Hf3Te2 [I4/mmm] (+4.5% [100] uniaxial strain) was studied in r²SCAN+D3(BJ), where its computed band-gap energy equals 0.0 eV.
CaS2 [I4/mcm] was studied in DFT-PBEsol (remark: without LO-TO splitting), where its highest-frequency Γ mode without LO–TO splitting equals 482 cm-1.
Within DFT-PBEsol, EuAg2GaGe [I4mm] is found to have a C13 of 68.91 GPa, a C33 of 124.2 GPa, a C44 of 38.56 GPa, a maximum site-projected spin moment of 6.738 μB, a polycrystalline Poisson's ratio ν (Hill average) of 0.315 and a polycrystalline longitudinal elastic wave velocity vl of 3.799 km s⁻¹.
Within DFT-PBEsol, Co2Al3Si [Pn-3m] is found to have an atomic volume of 14 Å^3/atom.
ordered GaP0.6Sb0.4 [R3m] was studied in DFT-PBEsol, where its G_VRH equals 38.07 GPa, its Hill Young's modulus EH equals 95.88 GPa, its C11 equals 119.7 GPa, its C12 equals 43.32 GPa, its C13 equals 32.91 GPa and its C33 equals 140.3 GPa.
Within DFT-HSE06, ordered Mg0.25Cd0.25Zn0.5O [R3m] is found to have an effective mass of electrons of 0.28 m0.
ZnY2Sc [P4/mmm] was studied in DFT-PBEsol, where its bulk modulus B equals 53 GPa.
Within PBEsol+D3(BJ)-ATM, ScInS2 [P6_3/mmc] ((0001) plane strained biaxially by -1.5%) is found to have an E(ε) − E(0) of 3.511 meV atom⁻¹ and a mean biaxial stress (tension positive) of -1.860 GPa.
C2F4S2 [P2_1/c] was studied in DFT (LDA) (remark: doubtful: it includes the strain energy of another functional's geometry), where its E_form equals -1.1 eV per atom.
ScMoB2 [Amm2] was studied in DFT-r2SCAN, where its atomic volume equals 11 Å^3/atom.
Rb3TeF [Pm-3m] (+3% biaxial strain in the (001) plane, other dimensions held) was studied in DFT-HSE06, where its average distance from each atom to its closest neighbor equals 3.052 Å, its shortest Te–neighbor distance in the first coordination shell equals 3.986 Å and its first-shell Te bond distance (max.) equals 4.045 Å.
ordered AlAs0.2Sb0.8 [R3m] (under 1 GPa pressure) was studied in DFT-PBEsol, where its lowest optical phonon frequency at Γ (imaginary shown as negative) equals 36.79 cm-1, its mean phonon thermal conductivity κph at a temperature of 300 K equals 25.08 W m⁻¹ K⁻¹, its lattice thermal conductivity perpendicular to the c axis at 300 K equals 26.94 W m⁻¹ K⁻¹ and its average lattice thermal conductivity of the isotopically pure crystal at 300 K equals 25.44 W m⁻¹ K⁻¹.
Within DFT-r2SCAN, Y3ZnGa3Ge2 [P-62m] is found to have a near-Fermi-level density of states (DOS, window half-width ≈ 0.2 eV) of 0.305 states/eV per atom.
Within DFT-PBEsol, CsCd4P3 [P4/mmm] is found to have a θD^el of 203.3 K.
T′-lanthanum copper oxide ((110) biaxial strain, ε∥ = +3%, ε⊥ = 0) was studied in DFT-r2SCAN, where its average distance from each atom to its closest neighbor equals 2.243 Å, its shortest Cu–neighbor distance in the first coordination shell equals 2.026 Å and its first-shell Cu bond distance (max.) equals 2.026 Å.
Within DFT-HSE06, CsTiO6Cl [P312] ((0001) plane strained biaxially by +1.2%) is found to have a computed band-gap energy of 2.7 eV.
ordered Ga0.75Al0.25P [P-4m2] ((001) plane strained biaxially by +0.75%) was studied in LAK, where its atomic volume equals 21 Å^3/atom.
Within DFT-HSE06, HfPSe [Immm] is found to have an E_form of -1.2 eV per atom.
Within HSEsol, CaZn3Al4 [P4/mmm] is found to have a near-Fermi-level density of states (DOS, window half-width ≈ 0.2 eV) of 0.305 states/eV per atom.
Mg3Y6Al2In [Immm] was studied in DFT-HSE06, where its computed band-gap energy equals 0.0 eV.
Within DFT-r2SCAN, TiRuGa [P-62m] is found to have a density ρ of 8.253 g/cm^3, an average distance from each atom to its closest neighbor of 2.536 Å, an a-axis length of 6.909 Å, a lattice parameter c of 3.193 Å and a ⟨d⟩ from the Ti site to its 13 NNs of 2.846 Å.
Within DFT-HSE06, ordered Si0.5Sn0.5O2 [Cmmm] is found to have a computed direct gap Eg,dir of 4.251 eV.
Fe3RuCu2Al6 [I4mm] was studied in DFT-r2SCAN, where its density ρ equals 6.098 g/cm^3, its average distance from each atom to its closest neighbor equals 2.509 Å, its a-axis length equals 4.209 Å, its lattice parameter c equals 17.14 Å, its average distance between Fe and its 14 nearest neighbours equals 2.696 Å and its average distance between Ru and its 14 nearest neighbours equals 2.705 Å.
RbBC [P6_3/mmc] was studied in LDA (VWN), where its near-Fermi-level density of states (DOS, window half-width ≈ 0.2 eV) equals 0.087 states/eV per atom.
Within DFT-PBEsol, ordered Zr0.5Ti0.5NbN [Pm] is found to have a room-temperature resistivity of 38 μΩ·cm.
Within DFT-PBEsol, ordered AlAs0.4Sb0.6 [R3m] is found to have a lowest optical phonon frequency at Γ (imaginary shown as negative) of 38.23 cm-1.
Within DFT-PBEsol, Cs2SrGe2Se2S2 [C2/m] (at the lattice parameters of Cs2SrSn2Se2S2) is found to have a computed direct gap Eg,dir of 0.859 eV.
Within DFT-PBEsol, GaAl2N2Sb [Cm] is found to have a near-Fermi-level density of states (DOS, window half-width ≈ 0.2 eV) of 0.167 states/eV per atom.
ordered Sr0.5Ca0.5PdSi [P4mm] was studied in DFT-PBEsol, where its C33 equals 77.72 GPa, its C44 equals 34.25 GPa, its Drude plasma energy ħω_p averaged over directions equals 4.273 eV, its ab-plane unscreened plasma frequency equals 4.900 eV, its bare c-axis plasma frequency ωp,c equals 2.599 eV and its product of resistivity and electron mean free path, averaged over directions equals 13.49 10⁻¹⁶ Ω m².
Within SevenNet-l3i5+D3(BJ) (machine-learned potential), MgThBr6 [P-31m] is found to have an E_form of -1.8 eV per atom.
Within DFT-PBEsol, ordered Cs0.5Rb0.5MgSb [P4mm] is found to have a θD^el of 177.9 K.
Within rev-vdW-DF2, Sn2PtS6 [P-3m1] is found to have a C13 of 21.61 GPa, a C33 of 30.78 GPa, a C44 of 14.79 GPa and a polycrystalline Poisson's ratio ν (Hill average) of 0.240.